CsCl-type PdIn, r2SCAN structure / r²SCAN + Boltzmann transport with a constant mean free path (remark: this method missed its lab check) / apparent carrier density from the size of the mean Hall coefficient at 295 K 9.62 ×10²² cm⁻³ / Hall mobility at 295 K per nm of mean free path 0.717 cm²/(V s)
SiF<sub>3</sub>N(CH<sub>3</sub>)<sub>2</sub>(a) → SiF<sub>2</sub>N(CH<sub>3</sub>)<sub>2</sub>(a) + F(a) on the Si-terminated (110) face of Mo<sub>3</sub>Si / RPBE//rev-vdW-DF2 (remark: the barrier may be too low, as DFT didn't follow the whole path; DFT didn't follow the whole path) / energy of the transition state relative to the gas-phase reactant 1.14 eV
4H-SiC in P6<sub>3</sub>mc, Si antisite on the C site complexed with the H interstitial, 4H polytype, charge +1, Cs symmetry, local vibrational mode: the 3rd highest of 3, mostly of atoms other than the defect's H, in a phonon gap / HSE06 at r²SCAN's lattice (remark: its lab check passed, but had no case like this) / harmonic wavenumber 688 cm-1
PbTaS<sub>2</sub> in P6<sub>3</sub>/mmc, r2SCAN structure / LAK + Boltzmann transport with a constant mean free path (remark: not checked against measurements) / transverse orbital magnetoresistance Δρ/ρ (averaged over three axes, with field times mean free path at 100 T nm) 1.0 % / transverse orbital magnetoresistance Δρ/ρ (averaged over three axes, with field times mean free path at 1000 T nm) 19 % / longitudinal orbital magnetoresistance Δρ/ρ (averaged over three axes, with field times mean free path at 100 T nm) 0.49 % / longitudinal orbital magnetoresistance Δρ/ρ (averaged over three axes, with field times mean free path at 1000 T nm) 5.6 %
ZnTe in F-43m, Cd on Zn's site at the intrinsic stacking fault on (111), charge 0 / HSE06 on r²SCAN geometries (remark: not checked against measurements) / segregation energy (on the site nearest the fault plane, negative if bound) -0.018 eV
gas-phase dissociative ionization e⁻ + TaO(OMe)2 → TaO(OMe)⁺ + OCH3 + 2 e⁻ / ωB97M-V//ωB97X-D3(BJ) (remark: not checked against measurements) / thermochemical threshold energy at 0 K 12.31 eV
dissociation of adsorbed Ru(cyclo[CH<sub>2</sub>CHCHCHCHCH])(C<sub>6</sub>H<sub>6</sub>) into Ru(C<sub>6</sub>H<sub>6</sub>)* and cyclo[CH<sub>2</sub>CHCHCHCHCH]* on Ru(10-11) / harmonic transition-state theory on optB88-vdW//rev-vdW-DF2 (remark: the same calculation in rev-vdW-DF2 missed its lab check on barriers) / log10 of the forward rate constant in s⁻¹ (200 °C) 10.2 / log10 of the forward rate constant in s⁻¹ (300 °C) 10.7 / log10 of the forward rate constant in s⁻¹ (400 °C) 11.1 / log10 of the backward rate constant in s⁻¹ (300 °C, per site at unit coverages) 9.1
Sc<sub>4</sub>Ir<sub>7</sub>Si<sub>6</sub> in Im-3m, r2SCAN structure / r²SCAN + Boltzmann transport with a constant mean free path (remark: this method missed its lab check; the mean Hall coefficient's sign depends on the scattering that is assumed; the bands' parts of the mean Hall coefficient nearly cancel, so unequal scattering could change even its sign) / ordinary weak-field Hall coefficient at 295 K (negative if electron-like) 0.518 ×10⁻¹⁰ m³/C
HgTl in Pm-3m / r²SCAN + Boltzmann transport with electron-phonon scattering (remark: this method missed its lab check on Hall coefficients for a constant mean free path; the phonons aren't converged) / ordinary weak-field Hall coefficient at 295 K (negative if electron-like) -2.31 ×10⁻¹⁰ m³/C / phonon-limited Hall mobility at 295 K 5.9 cm²/(V s)
the aqueous cleavage of the Ge-O bond of Ge(OH)3-OSiH3 (a cluster model of SiGe's oxide) by OH⁻, 3 further explicit waters, etchant at 1 mol/L, associative path / ωB97M-V/SMD//B3LYP-D4 (remark: this method missed its lab check; the change with temperature is unreliable) / Gibbs energy barrier at 80 °C (largest rise from the reactants or any minimum reached first) 33.0 kJ/mol / log10 of the Eyring rate per bond in s⁻¹ (80 °C, 1 mol/L of etchant) 8.0
N/AlN(0001) (top Al atoms 3/4 NH<sub>2</sub>, 1/4 NH<sub>3</sub>), coverage 1.00 per nm², reacted: N2H2 (with NH2 from the surface, on Al) / ωB97M-V//r²SCAN+rVV10 (remark: not checked against measurements; the slab has an unscreened polarization field; other products may be lower) / reactive adsorption energy from the gas (negative if exothermic) -2.34 eV
WO2F adsorbed on W(110) / detailed balance with unit sticking on RPBE//rev-vdW-DF2 (remark: the same calculation in rev-vdW-DF2 missed its lab check on binding energies) / log10 of the desorption rate constant in s⁻¹ (200 °C) -22.2 / log10 of the desorption rate constant in s⁻¹ (300 °C) -15.1 / log10 of the desorption rate constant in s⁻¹ (400 °C) -10.2
initially bare amorphous InGaZnO4, after replacing 1.7 O per nm² by 2 F each, 1.16 nm² cell / r²SCAN+rVV10 (remark: one patch of a glass that a learned potential made) / mean Bader charge before the modification (surface Ga bonded to 1 F of the added atoms) 1.90 e / mean Bader charge after the modification (surface Ga bonded to 1 F of the added atoms) 1.99 e / mean length of the intact back bonds to O before the modification (surface Ga bonded to 1 F of the added atoms) 1.882 Å / mean length of the intact back bonds to O after the modification (surface Ga bonded to 1 F of the added atoms) 1.856 Å
the gas-phase ligand exchange Ir(CH2CHCH2)(CO)3 + BH3 → IrH(CO)3 + BH2CH2CHCH2 / transition-state theory with Eckart tunneling on ωB97M-V//ωB97X-D3(BJ) (remark: not checked against measurements; a lower saddle may exist) / log10 of the rate constant in cm³ molecule⁻¹ s⁻¹ (100 °C, high-pressure limit) -17.8 / log10 of the rate constant in cm³ molecule⁻¹ s⁻¹ (200 °C, high-pressure limit) -16.6 / log10 of the rate constant in cm³ molecule⁻¹ s⁻¹ (300 °C, high-pressure limit) -15.7 / log10 of the rate constant in cm³ molecule⁻¹ s⁻¹ (400 °C, high-pressure limit) -15.1
gaseous SiF2(OiPr)⁻, singlet, anion of: difluoro(isopropoxo)silicon / ωB97X-D3(BJ) / zero-point energy 2.817 eV
ferroelectric orthorhombic HfO<sub>2</sub>, interstitial In diffusion, path: the lowest for long-range travel along one line, charge +3 / HSE06 (remark: depends on the cell's size; not checked against measurements) / lowest principal value of the saddle's elastic dipole less the ground state's orientation average (positive if it expands the crystal) -16.7 eV / middle principal value of the saddle's elastic dipole less the ground state's orientation average (positive if it expands the crystal) -1.0 eV / highest principal value of the saddle's elastic dipole less the ground state's orientation average (positive if it expands the crystal) 21.0 eV